formula  method  remark  log10 of the thermal desorption rate constant k_des in s⁻¹ at 200 °C  log10 of the thermal desorption rate constant k_des in s⁻¹ at 300 °C  log10 of the thermal desorption rate constant k_des in s⁻¹ at 400 °C
Al(CH₃CH(CH₂)CH₃)F₂ adsorbed on Al/Co-terminated CoAl(110)  detailed balance with unit sticking on RPBE//rev-vdW-DF2  the same calculation in rev-vdW-DF2 missed its lab check on binding energies  10.9  12.2  13.0
HN(CH₃)₂ adsorbed on the Mo/N-terminated (001) surface of β-Mo₂N  detailed balance with unit sticking on r2SCAN+rVV10//rev-vdW-DF2  the same calculation in rev-vdW-DF2 missed its lab check on binding energies  0.8  3.6  5.5